Calculated properties

TiYF$_6$ (space group No. 71) by r²SCAN+U and HSE06 (remark: has imaginary modes) → ion-clamped dielectric constant 1.98, ε$_{ionic}$ 4.04, refr. index 1.41, optical anisotropy Δn 0.002, normal-incidence reflectivity from ε$_∞$ 0.029, electronic polarizability α$_e$ 8.41 Å³ per formula unit
VK$_3$O$_3$S (space group No. 11), mobile electrons by r²SCAN+SOC (remark: The electrons are so heavy that they may hop rather than move in bands, which the calculation assumes) → maximum power factor per unit relaxation time (PF/τ) at room temperature 9.6 ×10¹⁰ W/(m K² s), maximum power factor per unit relaxation time (PF/τ) at 600 K 9.0 ×10¹⁰ W/(m K² s), maximum power factor per unit relaxation time (PF/τ) at 900 K 7.8 ×10¹⁰ W/(m K² s)
BeCu$_2$GeTe$_4$ (space group No. 82), 600 K by r²SCAN+rVV10 → phonon frequency below which 50% of the heat is carried 35 cm^-1, phonon frequency below which 90% of the heat is carried 76 cm^-1
Cu$_3$Mn (space group No. 139) by DFT (PBEsol) → minority-spin electron-phonon coupling constant λ 0.19, electron–phonon transport coupling constant λ$_{tr}$ for minority-spin carriers 0.23
NiGeF$_6$ (space group No. 148) by r²SCAN+U → √⟨u_c²⟩ of Ni at 298 K 0.075 angstrom, Ni RMS displacement ⊥ c at 298 K 0.078 angstrom, √⟨u_c²⟩ of Ge at 298 K 0.067 angstrom, Ge RMS displacement ⊥ c at 298 K 0.072 angstrom, √⟨u_c²⟩ of F at 298 K 0.102 angstrom, F RMS displacement ⊥ c at 298 K 0.099 angstrom
zinc silicate (Zn$_2$SiO$_4$) (space group No. 61) by HSE06 hybrid DFT → ion-clamped dielectric constant 3.04, refr. index 1.74, optical anisotropy Δn 0.025, normal-incidence reflectivity from ε$_∞$ 0.073, electronic polarizability α$_e$ 7.78 Å³ per formula unit [lab value: Zn2SiO4 (willemite, R-3): refractive index 1.691 (at 589 nm); Zn2SiO4 (β): size of the birefringence 0.009 (at 589 nm)]
FeLa$_3$O$_6$ (space group No. 36) by r²SCAN+U → La phonon band center 138 cm^-1, Fe phonon band center 271 cm^-1, O phonon band center 362 cm^-1
SmNaS$_2$ (space group No. 166) by r2SCAN meta-GGA → maximum phonon frequency 308 cm^-1, maximum longitudinal phonon frequency at the Gamma point 308 cm^-1, first moment of the normalized phonon density of states 173 cm^-1, equivalent Debye temperature for the first phonon frequency moment 332 K, largest phonon DOS gap 0 cm^-1, zero-point energy correction 32.2 meV per atom
tin(II) monofluorophosphate (SnPO$_3$F) (space group No. 14), positive charge carriers (holes) by r²SCAN+SOC → S (300 K, doping 1e+18 cm⁻³) 566 uV/K, S (300 K, doping 1e+19 cm⁻³) 369 uV/K, S (300 K, doping 1e+20 cm⁻³) 186 uV/K, S (300 K, doping 1e+21 cm⁻³) 64 uV/K
InAl2CrS6 (space group C2/c), at 600 K by r2SCAN meta-GGA → median mean free path of heat carriers 55 nm, median group speed of heat-conducting phonon modes 3.2 km s⁻¹, κ-weighted median phonon relaxation time 14 ps
CaCo(CO3)2 (space group R-3) by r²SCAN+U → gravimetric heat capacity at constant volume (298 K) 0.713 J g⁻¹ K⁻¹
MgCaSrAs$_2$ (space group No. 36) by r²SCAN+rVV10 → root-mean-square displacement of Sr along one axis at 298 K 0.113 angstrom, root-mean-square displacement of Ca along one axis at 298 K 0.100 angstrom, root-mean-square displacement of Mg along one axis at 298 K 0.100 angstrom, root-mean-square displacement of As along one axis at 298 K 0.095 angstrom
P$_2$TeS$_8$ (space group No. 12) by r²SCAN and r²SCAN+rVV10 (remark: has imaginary modes) → ion-clamped dielectric constant 7.70, refr. index 2.78, optical anisotropy Δn 1.538, normal-incidence reflectivity from ε$_∞$ 0.221, electronic polarizability α$_e$ 47.7 Å³ per formula unit, highest infrared-active longitudinal optical mode frequency 610 cm^-1
TiCuNaS$_3$ (space group No. 62) by r²SCAN+SOC (remark: The undoped crystal's own electrons and holes change the coefficient by 10 μV/K or more up to 10¹⁸ per cm³ at 300 K, up to 10²⁰ at 600 K and up to 10²⁰ at 900 K, and the second set's often at heavier doping and lower temperature too. Those values hang on the gap, and on giving electrons and holes the same relaxation time. r2SCAN usually makes a gap too narrow. HSE06 gives these bands a gap of 0.96 eV) → electrical conductivity per relaxation time σ/τ of the undoped material at room temperature 0.021 ×10¹⁸ per Ω m s, electrical conductivity per relaxation time σ/τ of the undoped material at 600 K 0.74 ×10¹⁸ per Ω m s, electrical conductivity per relaxation time σ/τ of the undoped material at 900 K 2.6 ×10¹⁸ per Ω m s
Ca$_3$Li$_4$Si$_2$N$_6$ (space group No. 12), positive charge carriers (holes) by r²SCAN+SOC → S (900 K, doping 1e+18 cm⁻³) 718 uV/K, S (900 K, doping 1e+19 cm⁻³) 520 uV/K, S (900 K, doping 1e+20 cm⁻³) 323 uV/K, S (900 K, doping 1e+21 cm⁻³) 135 uV/K
indium oxyfluoride (InOF) (space group No. 70), positive charge carriers (holes) by HSE06+SOC → S (900 K, doping 1e+18 cm⁻³) 761 uV/K, S (900 K, doping 1e+19 cm⁻³) 563 uV/K, S (900 K, doping 1e+20 cm⁻³) 370 uV/K, S (900 K, doping 1e+21 cm⁻³) 198 uV/K